DFT results

crystal; space group; functional; result; measured
Y2MoO5(O2); P2_1/c, #14; r2SCAN+rVV10; "density 5.35 g/cc; energy relative to the most stable decomposition products 97 meV atom⁻¹; atomisation energy per atom 6.31 eV/atom"; -
lithium peroxide (Li2O2); Immm, #71; r2SCAN meta-GGA; "density 2.26 g/cc; atomisation energy per atom 3.69 eV/atom"; Li2O2 (hexagonal, P63/mmc): density 2.31 g/cm³ (298 K)
KNaTiF6; P4/nmm; r2SCAN+rVV10; "density 2.67 g/cc; energy relative to the most stable decomposition products 8 meV atom⁻¹; atomisation energy per atom 4.89 eV/atom"; -
indium ruthenium oxide (In2RuO6); P321, #150; r2SCAN meta-GGA; "density 6.51 g/cc; energy relative to the most stable decomposition products 52 meV atom⁻¹; atomisation energy per atom 4.51 eV/atom; N(EF) 0.28 per eV per atom"; -